Simulation summary

Ta2N (P-31m), dissolved Au, rich limits set by the pure elements or spontaneous vacancies, ignoring other compounds by RPBE on r2SCAN geometries (remark: the same calculation in r2SCAN missed its lab check) → equilibrium activation energy for diffusion by the Ta vacancy mechanism, relative to its most stable site (Ta-rich limit) 5.47 eV, equilibrium activation energy for diffusion by the Ta vacancy mechanism, relative to its most stable site (N-rich limit) 4.29 eV
hexagonal NTa (P6̄m2), Cu in solid solution, chemical-potential range limited by precipitation of the pure elements or by vacancies forming spontaneously, without other compounds as competing phases by RPBE on r2SCAN geometries (remark: the same calculation in r2SCAN missed its lab check) → equilibrium activation energy for diffusion by the Ta vacancy mechanism, relative to its most stable site (Ta-rich limit) 5.27 eV, equilibrium activation energy for diffusion by the Ta vacancy mechanism, relative to its most stable site (N-rich limit) 3.39 eV